DFT results

[PBEsol] MgZrTiO5 (space group Cmc21): aggregate shear-wave velocity V_S = 3.977 km s⁻¹, elastic Debye temperature θ_D = 573.9 K
[PBEsol] RaMgPH (space group #156) (remark: without LO-TO splitting): highest phonon wavenumber at q = 0 (without LO–TO splitting) = 938 cm^-1
[MACE-MPA-0 (machine-learned potential)] Mg3BN3 (space group P63/m): wavenumber of the lowest-lying optical phonon at the Brillouin zone centre (negative if imaginary) = 210.8 cm^-1
[PBEsol] epsilon-Cu₃Sn (space group #59), (010) biaxial strain, ε = -1.2%: wavenumber of the lowest-lying optical phonon at the Brillouin zone centre (negative if imaginary) = 94.24 cm^-1
[r²SCAN] PbAg2S2 (space group P-3m1): ρ = 7.268 g cm⁻³, nearest-neighbor distance averaged over all atoms = 2.721 angstrom, unit-cell parameter a = 4.259 angstrom, lattice parameter c = 7.083 angstrom, average distance from the Pb site to its 6 nearest neighbors = 2.990 angstrom
[PET-OMat-S (machine-learned potential)] PbSe (space group #186) (remark: doubtful: it includes the strain energy of another functional's geometry): formation enthalpy = -0.37 eV per atom [observed: PbSe (Fm-3m): formation enthalpy = -0.5198 eV/atom (single crystal, from cell data at 490-600 K, recalculated to 298.15 K, electrochemical cell)]
[r²SCAN] Cs₂NiO₂ (space group #139): largest on-site spin moment = 1.312 μ_B
[r²SCAN+D3(BJ)] HfTiO₆ (space group #6): formation enthalpy = -2.46 eV per atom
[HSE06] Sn₃Ge₂SiN₈ (space group #160): computed direct band gap = 2.025 eV, directional harmonic mean hole mass ⟨1/m_h*⟩⁻¹ = 0.629 m₀, Voigt–Reuss–Hill shear modulus = 154.6 GPa, isotropic Young's modulus in the Voigt–Reuss–Hill (VRH) scheme = 379.8 GPa, elastic stiffness c11 = 453.9 GPa, elastic stiffness c12 = 128.0 GPa
[LDA] AgInGeSe₄ (space group #82), +1.5% [001] uniaxial strain: cell volume per atom = 24.8 Å³ per atom
[PBEsol] YAg₂Zn₂ (space group #139), (110) biaxial strain, ε = +1.2% (remark: without LO-TO splitting): highest phonon wavenumber at q = 0 (without LO–TO splitting) = 230 cm^-1
[HSE03] AlB2-type ScB₂: wavenumber of the lowest-lying optical phonon at the Brillouin zone centre (negative if imaginary) = 426.3 cm^-1
[LAK] LiAgGa₂S₄ (space group #121): cell volume per atom = 21.4 Å³ per atom
[optB86b-vdW] Ba₂AuSi (space group #160): formation enthalpy = -0.52 eV per atom
[PET-MAD-S 1.6 (machine-learned potential)] Zr₄Hf₄SiGe₃ (space group #107): elastic stiffness c44 = 49.39 GPa, Poisson's ratio (Voigt–Reuss–Hill average) = 0.329, longitudinal sound velocity v_l (polycrystalline) = 4.311 km s⁻¹, aggregate shear-wave velocity V_S = 2.176 km s⁻¹, elastic Debye temperature θ_D = 267.7 K
[HSEsol] Ti₄NbMo₃N₄ (space group #107): mean density of states in a window of roughly ±0.4 eV centred on E_F = 0.383 states/eV per atom
[rVV10] Si₃C (space group #166): mean density of states in a window of roughly ±0.2 eV centred on E_F = 0.196 states/eV per atom
[rSCAN] Ba₄As₂HBr (space group #166): computed direct band gap = 1.512 eV
[LAK] Mn2FeHf3Sb6 (space group P-31m): magnetization M = 0.98 μB per atom
[PBEsol] Hf₂ZrN (space group #65): cell volume per atom = 17.2 Å³ per atom
[r²SCAN] AgMn₂InTe₄ (space group #121), (001) in-plane biaxial strain of +1.5%, no out-of-plane cell relaxation: wavenumber of the lowest-lying optical phonon at the Brillouin zone centre (negative if imaginary) = 40.62 cm^-1
[HSE06] Hf₂SnN (space group #166) (remark: without LO-TO splitting): highest phonon wavenumber at q = 0 (without LO–TO splitting) = 546 cm^-1
[r²SCAN] Hf2TiCoV4Ge4 (space group Amm2), at 5 GPa: wavenumber of the lowest-lying optical phonon at the Brillouin zone centre (negative if imaginary) = -36.67 cm^-1
[rVV10] Tl₃Ga₃SSe₅ (space group #8): cell volume per atom = 28.6 Å³ per atom